| compound | functional | remark | result |
|---|---|---|---|
| PbSe (111)/Bi2O2Se (103) | r2SCAN+rVV10 with HSE06 band edges | - | VBM of PbSe relative to Bi2O2Se 1.64 eV; CBM of PbSe relative to Bi2O2Se 1.01 eV |
| P63mc CdSe(0001)A on P-3m1 BaMg2P2(0001) | r2SCAN+rVV10 | - | work of separation W_sep 1.12 J/m²; shortest nearest-neighbour distance across the interface 2.65 Å; interface dipole barrier 0.901 eV |
| CuPd (110) in contact with rhombohedral perovskite-structured LaAlO3 (11−20) | r2SCAN+rVV10 | - | film–substrate separation 1.81 Å |
| FeNi (101)/Y6WO12 (10-11) | r2SCAN+rVV10 | this method failed a lab check: work of separation | work of separation W_sep 1.76 J/m² |